Computed values

compound & space group & functional & magnetic moment per atom [μB per atom] \\
\hline
Ba3(AsO4)2 & R-3m & r²SCAN+rVV10 & 0.00 \\
MgSb$_{2}$Se$_{4}$ & R-3m & r²SCAN+rVV10 & 0.00 \\
niobium & - & r²SCAN & 0.00 \\
YMn2Ge2 & I4/mmm & r²SCAN & 0.00 \\
Ac5GaTe4 & I4/m & r²SCAN+rVV10 & 0.00 \\
Ba$_{2}$HfTiO$_{6}$ & P4mm & r²SCAN & 0.00 \\
HgTeO$_{4}$ & P2/c & HSEsol & 0.00 \\
CsZnTiOF5 & Imma & r²SCAN+rVV10 & 0.00 \\